1. MgIn4Te4 (R-3m): r2SCAN+rVV10 magnetic moment 0.00 μ_B/atom
2. Mg3VS4 (R-3m): HSE06 theoretical bandgap energy 3.10 eV
3. TbNi2Ge2 (I4/mmm): r2SCAN (remark: 4f moments left out) magnetic moment 0.00 μ_B/atom
4. RbTaV2O8 (P2/c): HSE06 theoretical bandgap energy 3.93 eV
5. Li4TiO4 (Cmcm), (221) surface: r2SCAN+rVV10 specific surface energy 0.90 J m⁻²
6. Sr11EuBi12Cu12S36 (Pm): r2SCAN D_calc 5.62 g/cm3, E_compound − E_competing phases 17 meV/atom, cohesive energy per atom 3.87 eV/atom
7. Li4Sr2CaGe2N6 (Cm): r2SCAN bulk elastic modulus 73 GPa
8. LaUS2 (P4/nmm): r2SCAN volume 23.9 Å3/atom
9. CuAlTe2 (Pmc2_1), (010) face: HSE06, as a correction to r2SCAN+rVV10 ionization energy I from DFT-HSE06 5.06 eV, electron affinity χ of the lowest-energy surface calculated with HSE06 3.32 eV
10. Co2CuAl (I4/mmm): r2SCAN D_calc 7.36 g/cm3, cohesive energy per atom 4.35 eV/atom, density of states at the Fermi energy 0.458 per eV per atom
11. Ce6BeO12 (R-3): PBEsol volume 13.8 Å3/atom
12. CuAl3P2Se2 (P-4m2): HSE06 theoretical minimum direct energy gap 1.92 eV, D_calc 3.57 g/cm3, E_compound − E_competing phases 8 meV/atom
13. ZnGaF5 (C2/c), (001) surface: r2SCAN (remark: may be polar) specific surface energy 0.96 J m⁻²
14. Ba3GaN3 (P63/m): DD-RSH-CAM with spin-orbit coupling theoretical bandgap energy 1.42 eV
15. Co3Pt7Ga2 (P-3m1): r2SCAN D_calc 16.27 g/cm3, E_compound − E_competing phases 135 meV/atom, cohesive energy per atom 5.17 eV/atom, density of states at the Fermi energy 0.63 per eV per atom
16. Pb3LaRhTi3O12 (R3): r2SCAN theoretical bandgap energy 1.82 eV